Computed values

| Crystal | Space group | Case | Theory | Remark | Result |
|---|---|---|---|---|---|
| monoclinic Rb₃RhCl₅F | Cm | - | DFT-HSE06 | - | mean atomic volume 33.7 Å³ per atom |
| MnPbTeO6 | P312 | (11-20) surface, 7.7 Å film | r²SCAN+rVV10 | not the ground state | ionization potential (IP) 6.58 eV |
| monoclinic Ni₈Cu₃ | C2/m | (100)-oriented surface, 7.5-Å-thick slab | DFT-r2SCAN | - | vacuum work function 4.65 eV |
| tetragonal La₂Pt₃Zn₄In | P-4m2 | neutral In-on-La antisite defect (In_La), 30-atom host supercell, chemical potentials taken from the elemental phases | DFT-PBEsol | - | E_f 2.21 eV |